First-principles data

According to HSE06, C on Al's site next to Hf on Al's site in α-Al2O3 [R-3c] (remark: C_Al–Hf_Al(-2) has rearranged away from the named sites; C_Al–Hf_Al(-3) has rearranged away from the named sites; the host may rearrange around C_Al–Hf_Al(-3)) has a transition level above valence band (-2/-3) of 6.18 eV and a transition level below conduction band (-2/-3) of 1.93 eV.
According to HSE06, an O interstitial in AgLa3O6 [#10] (remark: further charges may be stable) has a transition level above valence band (+2/0) of 0.95 eV, a transition level below conduction band (+2/0) of 1.52 eV, a transition level above valence band (0/-2) of 1.95 eV and a transition level below conduction band (0/-2) of 0.51 eV.
According to r2SCAN, a H interstitial in ZrHfO4 [#7] (an ordered alloy) has a transition level above valence band (+1/-1) of 3.20 eV.
At the HSE06 level, a B vacancy in BeNa2B2O5 [#15] shows a transition level above valence band (-1/-2) of 4.58 eV, a transition level below conduction band (-1/-2) of 2.18 eV, a transition level above valence band (-2/-3) of 4.81 eV and a transition level below conduction band (-2/-3) of 1.95 eV.
At the PBE0 level, In-site Hf adjacent to Zn-site Li in ZnGaInO4 [#10] (an ordered alloy) shows a transition level above valence band (+2/+1) of 0.43 eV and a transition level above valence band (+1/0) of 0.61 eV.
According to r²SCAN+rVV10 with HSE06 band edges, N on O's site in Ba3Sb2O [Pbam] has a transition level above valence band (0/-1) of 0.43 eV and a transition level below conduction band (0/-1) of 0.53 eV.
According to DD-RSH-CAM, a H interstitial in monoclinic TaLaO4 has a transition level above valence band (+1/-1) of 5.03 eV and a transition level below conduction band (+1/-1) of 1.15 eV.
According to r²SCAN with HSE06 band edges, Ca-site Li in CaSi2O5 [#2] (site 2i at 0.11 0.53 0.21) (remark: further charges may be stable) has a transition level above valence band (0/-1) of 1.58 eV and a transition level below conduction band (0/-1) of 5.35 eV.